DFT results

crystal; case; theory; remark; local density of states at the Fermi energy in cation plane 13 [per eV per cation]; local density of states at the Fermi energy in cation plane 14 [per eV per cation]; local density of states at the Fermi energy in cation plane 15 [per eV per cation]; local density of states at the Fermi energy in cation plane 16 [per eV per cation]; local density of states at the Fermi energy in cation plane 17 [per eV per cation]
shorted ferroelectric capacitor with P4mm PbZr0.5Ti0.5O3(001) meeting the terminal Rh plane of RhAl(001) at both interfaces; 17 cation planes thick, ending in (Zr,Ti)O2, ordered alloy, CsCl-type RhAl strained to fit the film, abrupt single-domain model, planes counted from the interface that the polarization points away from; r2SCAN+rVV10; "not checked against measurements; the electrode is strained by up to 5.2%"; 0.00038; 0.0011; 0.037; 0.013; 0.23